DFT results

## B_ad on free-standing ML 2H-WSe2
r2SCAN+rVV10 results
remark: the same atoms are lower as another defect; not checked against measurements
binding energy of the free neutral atom to the sheet (positive if bound): 2.13 eV

## intralayer Mo interstitial in freestanding monolayer 2H-MoS2 under 4% biaxial tensile strain
r2SCAN+rVV10 results
remark: not checked against measurements
binding energy of the free neutral atom to the sheet (positive if bound): 3.26 eV

## B_ad on free-standing ML 2H-WS2
r2SCAN+rVV10 results
remark: the same atoms are lower as another defect; not checked against measurements
binding energy of the free neutral atom to the sheet (positive if bound): 2.07 eV